Computed values

An H atom (of a hydroxyl; nearest O at 0.981 and 1.87 Å; its O has Ga at 1.92 Å (which has 4 O), Ga at 1.99 Å (5 O)) at interstitial H (charge +1; as a hydroxyl; nearest metals Ga at 2.4 Å, Ga at 2.4 Å, Ga at 2.7 Å, Ga at 2.8 Å and Ga at 3.2 Å) in a-In–Ga–Zn–O with cation ratio In:Ga:Zn = 1:2:1 was studied in DFT-r2SCAN (remark: such values missed their lab check, which had only other elements; a learned potential made the glass; includes a lasting rearrangement of the glass), where its ²H NMR quadrupolar coupling parameter C_Q equals 0.242 MHz and its asymmetry parameter η of the electric field gradient tensor equals 0.09.
Within DFT-r2SCAN, an H atom (of a hydroxyl; nearest O at 0.969 and 2.14 Å; its O has Ga at 1.98 Å (which has 5 O), In at 2.20 Å (6 O), Zn at 2.30 Å (5 O)) at interstitial H (charge +1; as a hydroxyl; nearest metals Zn at 2.5 Å, Ga at 2.5 Å, In at 2.6 Å, Zn at 2.6 Å and In at 2.9 Å) in amorphous InGaZnO4 (remark: such values missed their lab check, which had only other elements; a learned potential made the glass; includes a lasting rearrangement of the glass) is found to have a ²H NMR quadrupolar coupling parameter C_Q of 0.288 MHz and an asymmetry parameter η of the electric field gradient tensor of 0.03.
An H atom (of a hydroxyl; nearest O at 0.980 and 2.08 Å; its O has Zn at 1.96 Å (which has 4 O), Zn at 2.01 Å (4 O), In at 2.36 Å (5 O)) at interstitial H (charge +1; as a hydroxyl; nearest metals Zn at 2.3 Å, Zn at 2.4 Å, Zn at 2.5 Å, Zn at 2.6 Å and In at 2.7 Å) in a-In–Ga–Zn–O with cation ratio In:Ga:Zn = 1:1:4 was studied in DFT-r2SCAN (remark: such values missed their lab check, which had only other elements; a learned potential made the glass), where its ²H NMR quadrupolar coupling parameter C_Q equals 0.251 MHz and its asymmetry parameter η of the electric field gradient tensor equals 0.02.
An H atom (neighbours Zn at 1.64 Å (which has 3 O), In at 1.95 Å (5 O); nearest O at 2.73 and 2.74 Å) at an O vacancy holding one H (charge +1; as H on metal; the missing O was bonded to 2 In and 1 Zn; nearest metals Zn at 1.8 Å, In at 2.1 Å, Zn at 2.7 Å, In at 2.7 Å and Zn at 2.9 Å) in amorphous InZnO_x (In/Zn = 1/3) was studied in DFT-r2SCAN (remark: such values missed their lab check, which had only other elements; a learned potential made the glass; includes a lasting rearrangement of the glass), where its ²H NMR quadrupolar coupling parameter C_Q equals 0.075 MHz and its asymmetry parameter η of the electric field gradient tensor equals 0.08.
An H atom (of a hydroxyl; nearest O at 1.009 and 1.60 Å; its O has Zn at 1.97 Å (which has 4 O), Ga at 2.18 Å (5 O), In at 2.26 Å (6 O)) at interstitial H (charge -1; as a hydroxyl; nearest metals Ga at 2.4 Å, Zn at 2.5 Å, Zn at 2.5 Å, In at 2.5 Å and Zn at 2.6 Å) in a-In–Ga–Zn–O with cation ratio In:Ga:Zn = 2:1:3 was studied in DFT-r2SCAN (remark: such values missed their lab check, which had only other elements; a learned potential made the glass; it may ionize in a larger cell; metals trap two of the electrons, and in HSE06 such forms are almost never as stable as charge +1; includes a lasting rearrangement of the glass), where its ²H NMR quadrupolar coupling parameter C_Q equals 0.167 MHz and its asymmetry parameter η of the electric field gradient tensor equals 0.06.
Within DFT-r2SCAN, an H atom (neighbours Zn at 1.63 Å (which has 3 O), Zn at 1.65 Å (3 O), In at 2.40 Å (3 O); nearest O at 2.45 and 2.72 Å) at an O vacancy holding one H (charge -1; as H on metal; the missing O was bonded to 2 In and 2 Zn; nearest metals Zn at 2.0 Å, Zn at 2.1 Å, In at 2.1 Å, In at 2.3 Å and In at 3.7 Å) in amorphous In-Ga-Zn oxide (In:Ga:Zn = 5:1:6) (remark: such values missed their lab check, which had only other elements; a learned potential made the glass; metals trap two of the electrons, and in HSE06 such forms are almost never as stable as charge +1; includes a lasting rearrangement of the glass) is found to have a ²H NMR quadrupolar coupling parameter C_Q of -0.053 MHz and an asymmetry parameter η of the electric field gradient tensor of 0.78.
An H atom (neighbours Ga at 1.65 Å (which has 3 O), Zn at 1.66 Å (3 O); nearest O at 2.72 and 2.83 Å) at an O vacancy holding one H (charge -1; as H on metal; the missing O was bonded to 1 In, 1 Ga and 1 Zn; nearest metals Ga at 1.8 Å, Zn at 2.0 Å, In at 2.5 Å, Zn at 3.0 Å and Zn at 3.3 Å) in amorphous In-Ga-Zn oxide (In:Ga:Zn = 2:1:2) was studied in LAK on r2SCAN geometries (remark: such values missed their lab check, which had only other elements; a learned potential made the glass; it may ionize in a larger cell; metals trap two of the electrons, and in HSE06 such forms are almost never as stable as charge +1; includes a lasting rearrangement of the glass), where its ²H NMR quadrupolar coupling parameter C_Q equals 0.094 MHz and its asymmetry parameter η of the electric field gradient tensor equals 0.15.
An H atom (neighbours In at 1.90 Å (which has 4 O), In at 2.05 Å (5 O); nearest O at 2.66 and 2.71 Å) at an O vacancy holding one H (charge -1; as H on metal; the missing O was bonded to 4 In; nearest metals In at 2.1 Å, In at 2.3 Å, In at 2.3 Å, In at 2.6 Å and Ga at 3.1 Å) in amorphous InGaO_x (In/Ga = 1/1) was studied in HSE06 on r2SCAN geometries (remark: such values missed their lab check, which had only other elements; a learned potential made the glass; it may ionize in a larger cell; metals trap two of the electrons, and in HSE06 such forms are almost never as stable as charge +1), where its ²H NMR quadrupolar coupling parameter C_Q equals 0.050 MHz and its asymmetry parameter η of the electric field gradient tensor equals 0.34.
An H atom (of a hydroxyl; nearest O at 0.970 and 2.21 Å; its O has Zn at 2.01 Å (which has 4 O), Zn at 2.26 Å (5 O), In at 2.32 Å (6 O)) at interstitial H (charge -1; as a hydroxyl; nearest metals Zn at 2.3 Å, Zn at 2.5 Å, Zn at 2.7 Å, In at 2.7 Å and In at 2.8 Å) in a-In–Ga–Zn–O with cation ratio In:Ga:Zn = 4:2:3 was studied in DFT-r2SCAN (remark: such values missed their lab check, which had only other elements; a learned potential made the glass; it may ionize in a larger cell; metals trap two of the electrons, and in HSE06 such forms are almost never as stable as charge +1), where its ²H NMR quadrupolar coupling parameter C_Q equals 0.290 MHz and its asymmetry parameter η of the electric field gradient tensor equals 0.08.
Within HSE06 on r2SCAN geometries, an H atom (of a hydroxyl; nearest O at 0.982 and 1.76 Å; its O has Zn at 1.92 Å (which has 4 O), Zn at 2.05 Å (3 O)) at interstitial H (charge -1; as a hydroxyl; nearest metals Zn at 2.5 Å, Zn at 2.5 Å, Zn at 2.6 Å, Zn at 2.8 Å and Zn at 3.0 Å) in amorphous In-Ga-Zn oxide (In:Ga:Zn = 1:3:6) (remark: such values missed their lab check, which had only other elements; a learned potential made the glass; it may ionize in a larger cell; metals trap two of the electrons, and in HSE06 such forms are almost never as stable as charge +1) is found to have a ²H NMR quadrupolar coupling parameter C_Q of 0.238 MHz and an asymmetry parameter η of the electric field gradient tensor of 0.07.
An H atom (of a hydroxyl; nearest O at 0.979 and 1.99 Å; its O has Zn at 2.05 Å (which has 4 O), In at 2.23 Å (6 O), In at 2.25 Å (6 O)) at interstitial H (charge -1; as a hydroxyl; nearest metals In at 2.6 Å, Zn at 2.6 Å, In at 2.6 Å, In at 2.6 Å and Zn at 2.7 Å) in a-In–Ga–Zn–O with cation ratio In:Ga:Zn = 2:1:1 was studied in LAK on r2SCAN geometries (remark: such values missed their lab check, which had only other elements; a learned potential made the glass; it may ionize in a larger cell; metals trap two of the electrons, and in HSE06 such forms are almost never as stable as charge +1), where its ²H NMR quadrupolar coupling parameter C_Q equals 0.249 MHz and its asymmetry parameter η of the electric field gradient tensor equals 0.05.
Within LAK on r2SCAN geometries, an H atom (neighbours Zn at 1.83 Å (which has 3 O), Ga at 1.85 Å (4 O), Zn at 1.87 Å (3 O); nearest O at 2.40 and 2.70 Å) at an O vacancy holding two H (charge +2; as one H on metal and a hydroxyl; the missing O was bonded to 1 Ga and 3 Zn; nearest metals Ga at 1.9 Å, Zn at 1.9 Å, Zn at 2.1 Å, Zn at 2.8 Å and Zn at 3.3 Å) in amorphous GaZnO_x (Ga/Zn = 1/2) (remark: such values missed their lab check, which had only other elements; a learned potential made the glass) is found to have a ²H NMR quadrupolar coupling parameter C_Q of 0.031 MHz and an asymmetry parameter η of the electric field gradient tensor of 0.82.
An H atom (neighbours Zn at 1.57 Å (which has 3 O); nearest O at 2.73 and 2.95 Å) at an O vacancy holding one H (charge -1; as H on metal; the missing O was bonded to 1 In, 1 Ga and 1 Zn; nearest metals Zn at 1.8 Å, In at 2.3 Å, Ga at 2.8 Å, Zn at 3.2 Å and Ga at 3.5 Å) in a-In–Ga–Zn–O with cation ratio In:Ga:Zn = 1:3:2 was studied in HSE06 on r2SCAN geometries (remark: such values missed their lab check, which had only other elements; a learned potential made the glass; metals trap two of the electrons, and in HSE06 such forms are almost never as stable as charge +1; includes a lasting rearrangement of the glass), where its ²H NMR quadrupolar coupling parameter C_Q equals 0.066 MHz and its asymmetry parameter η of the electric field gradient tensor equals 0.11.
An H atom (neighbours Ga at 1.78 Å (which has 4 O), In at 1.84 Å (5 O); nearest O at 2.47 and 2.48 Å) at an O vacancy holding one H (charge -1; as H on metal; the missing O was bonded to 1 In and 2 Ga; nearest metals Zn at 1.7 Å, In at 1.8 Å, In at 2.3 Å, In at 2.4 Å and Ga at 3.5 Å) in a-In–Ga–Zn–O with cation ratio In:Ga:Zn = 4:1:1 was studied in HSE06 on r2SCAN geometries (remark: such values missed their lab check, which had only other elements; a learned potential made the glass; metals trap two of the electrons, and in HSE06 such forms are almost never as stable as charge +1), where its ²H NMR quadrupolar coupling parameter C_Q equals 0.073 MHz and its asymmetry parameter η of the electric field gradient tensor equals 0.16.